DFT results

AsOF (Cc, no. 9) by r2SCAN+rVV10 and r2SCAN (remark: signs depend on the cell's orientation) → piezoelectric polarisation per unit strain, e11 -0.83 C m⁻², piezoelectric polarisation per unit strain, e12 0.09 C m⁻², piezoelectric polarisation per unit strain, e13 -0.18 C m⁻², piezoelectric polarisation per unit strain, e15 0.04 C m⁻², piezoelectric polarisation per unit strain, e24 -0.09 C m⁻², piezoelectric polarisation per unit strain, e26 0.01 C m⁻²
In2V2O7 (Cm, no. 8) by r2SCAN+U and HSE06 (remark: signs depend on the cell's orientation) → piezoelectric polarisation per unit strain, e11 1.01 C m⁻², piezoelectric polarisation per unit strain, e12 0.21 C m⁻², piezoelectric polarisation per unit strain, e13 0.72 C m⁻², piezoelectric polarisation per unit strain, e15 -0.52 C m⁻², piezoelectric polarisation per unit strain, e24 0.11 C m⁻², piezoelectric polarisation per unit strain, e26 0.05 C m⁻²
Y11Nb3O24 (P1) by DFT-r2SCAN (remark: signs depend on the cell's orientation) → piezoelectric polarisation per unit strain, e11 -0.38 C m⁻², piezoelectric polarisation per unit strain, e12 -0.15 C m⁻², piezoelectric polarisation per unit strain, e13 -0.15 C m⁻², piezoelectric polarisation per unit strain, e14 -0.39 C m⁻², piezoelectric polarisation per unit strain, e15 -0.04 C m⁻², piezoelectric polarisation per unit strain, e16 -0.06 C m⁻²
Ba3FeSbO7 (I4mm, no. 107) by r2SCAN+U and HSE06 (remark: signs depend on the cell's orientation) → piezoelectric polarisation per unit strain, e15 -0.32 C m⁻², piezoelectric polarisation per unit strain, e31 -0.18 C m⁻², piezoelectric polarisation per unit strain, e33 -1.07 C m⁻²
CdZn2S3 (Cc) by DFT-r2SCAN (remark: signs depend on the cell's orientation) → piezoelectric polarisation per unit strain, e11 -0.17 C m⁻², piezoelectric polarisation per unit strain, e12 0.18 C m⁻², piezoelectric polarisation per unit strain, e13 0.00 C m⁻², piezoelectric polarisation per unit strain, e15 -0.11 C m⁻², piezoelectric polarisation per unit strain, e24 -0.12 C m⁻², piezoelectric polarisation per unit strain, e26 0.18 C m⁻²
SrLaON (R3m) by DFT-r2SCAN (remark: signs depend on the cell's orientation) → piezoelectric polarisation per unit strain, e15 -1.85 C m⁻², piezoelectric polarisation per unit strain, e22 1.21 C m⁻², piezoelectric polarisation per unit strain, e31 -0.39 C m⁻², piezoelectric polarisation per unit strain, e33 -0.46 C m⁻²
Ba3Ti2O7 (Fmm2, no. 42) by DFT-r2SCAN (remark: signs depend on the cell's orientation) → piezoelectric polarisation per unit strain, e15 -3.71 C m⁻², piezoelectric polarisation per unit strain, e24 -0.13 C m⁻², piezoelectric polarisation per unit strain, e31 -2.46 C m⁻², piezoelectric polarisation per unit strain, e32 -0.32 C m⁻², piezoelectric polarisation per unit strain, e33 -3.62 C m⁻²
TaCoGe (F-43m, no. 216) by DFT-r2SCAN (remark: signs depend on the cell's orientation) → piezoelectric polarisation per unit strain, e14 -0.25 C m⁻²
TeSe (P1, no. 1) by r2SCAN+rVV10 and r2SCAN (remark: signs depend on the cell's orientation) → piezoelectric polarisation per unit strain, e31 0.13 C m⁻², piezoelectric polarisation per unit strain, e32 -0.15 C m⁻², piezoelectric polarisation per unit strain, e33 0.00 C m⁻², piezoelectric polarisation per unit strain, e34 0.20 C m⁻², piezoelectric polarisation per unit strain, e35 -0.23 C m⁻², piezoelectric polarisation per unit strain, e36 -0.18 C m⁻²
Sr7H12Cl2 (P-6, no. 174) by DFT-r2SCAN (remark: signs depend on the cell's orientation) → piezoelectric polarisation per unit strain, e11 0.10 C m⁻², piezoelectric polarisation per unit strain, e22 0.06 C m⁻²
Ag2SiS3 (Cc, no. 9) by DFT-r2SCAN (remark: signs depend on the cell's orientation) → piezoelectric polarisation per unit strain, e31 -0.25 C m⁻², piezoelectric polarisation per unit strain, e32 0.05 C m⁻², piezoelectric polarisation per unit strain, e33 0.25 C m⁻², piezoelectric polarisation per unit strain, e35 -0.01 C m⁻²
ScGeNbO6 (P42nm) by DFT-r2SCAN (remark: signs depend on the cell's orientation) → piezoelectric polarisation per unit strain, e15 1.01 C m⁻², piezoelectric polarisation per unit strain, e31 0.86 C m⁻², piezoelectric polarisation per unit strain, e33 0.38 C m⁻²
SrCaZnBi2 (Cmc21, no. 36) by r2SCAN+rVV10 and r2SCAN (remark: signs depend on the cell's orientation) → piezoelectric polarisation per unit strain, e15 0.11 C m⁻², piezoelectric polarisation per unit strain, e24 0.22 C m⁻², piezoelectric polarisation per unit strain, e31 0.36 C m⁻², piezoelectric polarisation per unit strain, e32 0.54 C m⁻², piezoelectric polarisation per unit strain, e33 -0.81 C m⁻²
Ba2SmInSe5 (Cmc21) by r2SCAN+rVV10 and r2SCAN (remark: signs depend on the cell's orientation) → piezoelectric polarisation per unit strain, e15 0.04 C m⁻², piezoelectric polarisation per unit strain, e24 0.14 C m⁻², piezoelectric polarisation per unit strain, e31 0.00 C m⁻², piezoelectric polarisation per unit strain, e32 0.26 C m⁻², piezoelectric polarisation per unit strain, e33 -0.01 C m⁻²
MgFeCr4O8 (Cm) by r2SCAN+U and HSE06 (remark: signs depend on the cell's orientation) → piezoelectric polarisation per unit strain, e31 -0.14 C m⁻², piezoelectric polarisation per unit strain, e32 -0.03 C m⁻², piezoelectric polarisation per unit strain, e33 0.16 C m⁻², piezoelectric polarisation per unit strain, e35 0.09 C m⁻²
cerous formate (R3m, no. 160) by r2SCAN+U and HSE06 (remark: signs depend on the cell's orientation) → piezoelectric polarisation per unit strain, e15 -0.18 C m⁻², piezoelectric polarisation per unit strain, e22 0.18 C m⁻², piezoelectric polarisation per unit strain, e31 -0.06 C m⁻², piezoelectric polarisation per unit strain, e33 -0.39 C m⁻²
La3MgAlSe7 (P63, no. 173) by r2SCAN+rVV10 and r2SCAN (remark: signs depend on the cell's orientation) → piezoelectric polarisation per unit strain, e14 -0.04 C m⁻², piezoelectric polarisation per unit strain, e15 0.11 C m⁻², piezoelectric polarisation per unit strain, e31 0.23 C m⁻², piezoelectric polarisation per unit strain, e33 -1.48 C m⁻²
Na6MnTe4 (P63mc) by r2SCAN+rVV10 and HSE06 (remark: signs depend on the cell's orientation) → piezoelectric polarisation per unit strain, e15 0.08 C m⁻², piezoelectric polarisation per unit strain, e31 0.13 C m⁻², piezoelectric polarisation per unit strain, e33 -0.36 C m⁻²
V3MoO6 (R3, no. 146) by PBEsol+U (remark: signs depend on the cell's orientation) → piezoelectric polarisation per unit strain, e11 0.21 C m⁻², piezoelectric polarisation per unit strain, e14 -0.71 C m⁻², piezoelectric polarisation per unit strain, e15 -0.07 C m⁻², piezoelectric polarisation per unit strain, e22 -0.11 C m⁻², piezoelectric polarisation per unit strain, e31 -0.38 C m⁻², piezoelectric polarisation per unit strain, e33 -0.48 C m⁻²
Ca4P6N12S (I-43m, no. 217) by DFT-r2SCAN (remark: signs depend on the cell's orientation) → piezoelectric polarisation per unit strain, e14 1.05 C m⁻²
Sr3FeSbO7 (I4mm, no. 107) by r2SCAN+U and HSE06 (remark: signs depend on the cell's orientation) → piezoelectric polarisation per unit strain, e15 -0.68 C m⁻², piezoelectric polarisation per unit strain, e31 -0.15 C m⁻², piezoelectric polarisation per unit strain, e33 -1.47 C m⁻²
CoIn2SnO6 (R3, no. 146) by r2SCAN+U and HSE06 (remark: signs depend on the cell's orientation) → piezoelectric polarisation per unit strain, e11 0.00 C m⁻², piezoelectric polarisation per unit strain, e14 0.13 C m⁻², piezoelectric polarisation per unit strain, e15 -0.01 C m⁻², piezoelectric polarisation per unit strain, e22 0.09 C m⁻², piezoelectric polarisation per unit strain, e31 -0.36 C m⁻², piezoelectric polarisation per unit strain, e33 -0.94 C m⁻²
Mg2ZnWN4 (I-42m, no. 121) by DFT-r2SCAN (remark: signs depend on the cell's orientation) → piezoelectric polarisation per unit strain, e14 -0.40 C m⁻², piezoelectric polarisation per unit strain, e36 -0.32 C m⁻²
wurtzstannite copper zinc silicon selenide by DFT-r2SCAN (remark: signs depend on the cell's orientation) → piezoelectric polarisation per unit strain, e15 0.00 C m⁻², piezoelectric polarisation per unit strain, e24 -0.01 C m⁻², piezoelectric polarisation per unit strain, e31 -0.04 C m⁻², piezoelectric polarisation per unit strain, e32 -0.06 C m⁻², piezoelectric polarisation per unit strain, e33 0.06 C m⁻²
defect chalcopyrite cadmium gallium telluride by r2SCAN+rVV10 and r2SCAN (remark: signs depend on the cell's orientation) → piezoelectric polarisation per unit strain, e14 0.10 C m⁻², piezoelectric polarisation per unit strain, e15 0.01 C m⁻², piezoelectric polarisation per unit strain, e31 0.03 C m⁻², piezoelectric polarisation per unit strain, e36 0.11 C m⁻²
SiP2S6 (R3, no. 146) by r2SCAN+rVV10 and r2SCAN (remark: signs depend on the cell's orientation) → piezoelectric polarisation per unit strain, e11 0.01 C m⁻², piezoelectric polarisation per unit strain, e14 -0.01 C m⁻², piezoelectric polarisation per unit strain, e15 0.03 C m⁻², piezoelectric polarisation per unit strain, e22 -0.26 C m⁻², piezoelectric polarisation per unit strain, e31 -0.02 C m⁻², piezoelectric polarisation per unit strain, e33 0.04 C m⁻²
BaTiGe3O9 (P-6c2, no. 188) by DFT-r2SCAN (remark: signs depend on the cell's orientation) → piezoelectric polarisation per unit strain, e22 -0.11 C m⁻²
huntite-type erbium aluminium borate by DFT-r2SCAN (remark: signs depend on the cell's orientation) → piezoelectric polarisation per unit strain, e11 0.92 C m⁻², piezoelectric polarisation per unit strain, e14 -0.33 C m⁻²
Sc2CrVO6 (R3, no. 146) by PBEsol+U (remark: signs depend on the cell's orientation) → piezoelectric polarisation per unit strain, e11 -0.15 C m⁻², piezoelectric polarisation per unit strain, e14 -0.25 C m⁻², piezoelectric polarisation per unit strain, e15 -0.95 C m⁻², piezoelectric polarisation per unit strain, e22 -0.52 C m⁻², piezoelectric polarisation per unit strain, e31 0.05 C m⁻², piezoelectric polarisation per unit strain, e33 1.05 C m⁻²
Cu2CdSiSe2S2 (C2) by DFT-r2SCAN (remark: signs depend on the cell's orientation) → piezoelectric polarisation per unit strain, e34 -0.17 C m⁻², piezoelectric polarisation per unit strain, e36 -0.17 C m⁻²
Ti2RuPdSb2 (I-42d, no. 122) by DFT-r2SCAN (remark: signs depend on the cell's orientation) → piezoelectric polarisation per unit strain, e14 0.99 C m⁻², piezoelectric polarisation per unit strain, e36 1.16 C m⁻²
BaPt2S3 (P41212, no. 92) by DFT-r2SCAN (remark: signs depend on the cell's orientation) → piezoelectric polarisation per unit strain, e14 0.00 C m⁻²